Simulation summary

compound	case	method	shortest bond from adsorbate Ru to surface Al [Å]	shortest bond from adsorbate N to surface Al [Å]	shortest bond from adsorbate O to surface Al [Å]	shortest bond from adsorbate C to surface Al [Å]	longest Ru-N bond length within the adsorbate [Å]	longest C-N bond length within the adsorbate [Å]
Ru(Me-amd)2(CO)2 adsorbed on Al-terminated RuAl(100)	Me-amd: N,N'-dimethylacetamidinate	rev-vdW-DF2	3.08	1.99	2.02	2.04	2.13	1.46